At the r²SCAN level, YAl [Pm-3m] shows a wavelength (dip in reflectance) of 460 nm and a reflectance (dip in reflectance) of 58 %.
According to r²SCAN, In7CuSr2 [#115] has a wavelength (dip in reflectance) of 520 nm and a reflectance (dip in reflectance) of 58 %.
According to r²SCAN, NbMo3Ga2C2 [P3m1] has a wavelength (dip in reflectance) of 540 nm and a reflectance (dip in reflectance) of 44 %.
At the r²SCAN level, BaCaInGa [F-43m] shows a wavelength (dip in reflectance) of 570 nm and a reflectance (dip in reflectance) of 59 %.
According to r²SCAN, Zn7La [#71] has a wavelength (dip in reflectance) of 400 nm and a reflectance (dip in reflectance) of 52 %.
According to r²SCAN, SnAl2Y2Si [#38] has a wavelength (dip in reflectance) of 440 nm and a reflectance (dip in reflectance) of 52 %.
At the r2SCAN+rVV10 level, Bi3SnAg4Ba2 [#115] shows a wavelength (dip in reflectance) of 670 nm and a reflectance (dip in reflectance) of 38 %.
According to r²SCAN, AlErGe [#63] has a wavelength (dip in reflectance) of 520 nm and a reflectance (dip in reflectance) of 50 %.
At the r2SCAN+rVV10 level, NpTe [Pm-3m] shows a wavelength (dip in reflectance) of 650 nm and a reflectance (dip in reflectance) of 31 %.
According to r²SCAN, CaPd4In2Al [R-3m] has a wavelength (dip in reflectance) of 450 nm and a reflectance (dip in reflectance) of 35 %.
At the r²SCAN level, AlFe4Ti5 [#123] shows a wavelength (dip in reflectance) of 440 nm and a reflectance (dip in reflectance) of 48 %.
According to r²SCAN, LaAu2AlGe [P4/nmm] has a wavelength (dip in reflectance) of 600 nm and a reflectance (dip in reflectance) of 47 %.
According to r²SCAN, CeGa6 [P4/nbm] has a wavelength (dip in reflectance) of 660 nm and a reflectance (dip in reflectance) of 58 %.
According to r²SCAN, Ir4MgLa2Si3 [#115] has a wavelength (dip in reflectance) of 580 nm and a reflectance (dip in reflectance) of 45 %.
According to r²SCAN, MgVRhIr [F-43m] has a wavelength (dip in reflectance) of 570 nm and a reflectance (dip in reflectance) of 53 %.
According to r²SCAN, Ga2Mg4Sr [#65] has a wavelength (dip in reflectance) of 720 nm and a reflectance (dip in reflectance) of 61 %.
At the r²SCAN level, NiCo4 [#71] shows a wavelength (dip in reflectance) of 460 nm and a reflectance (dip in reflectance) of 57 %.
At the r²SCAN level, ZnCu3Zr8 [#123] shows a wavelength (dip in reflectance) of 610 nm and a reflectance (dip in reflectance) of 55 %.
According to r²SCAN, Zn3MgBa2Ge4 [#115] has a wavelength (dip in reflectance) of 680 nm and a reflectance (dip in reflectance) of 43 %.
According to r²SCAN, GaRh4Mn2Ge [#166] has a wavelength (dip in reflectance) of 400 nm and a reflectance (dip in reflectance) of 38 %.
At the r²SCAN level, Rh2Fe3 [#139] shows a wavelength (dip in reflectance) of 580 nm and a reflectance (dip in reflectance) of 55 %.
According to r²SCAN, WTiSi [#62] has a wavelength (dip in reflectance) of 400 nm and a reflectance (dip in reflectance) of 45 %.
According to r2SCAN+rVV10, Bi5MnCe3 [#193] has a wavelength (dip in reflectance) of 440 nm and a reflectance (dip in reflectance) of 48 %.
According to r²SCAN, Mg3TiPt12 [P4/mmm] has a wavelength (dip in reflectance) of 390 nm and a reflectance (dip in reflectance) of 58 %.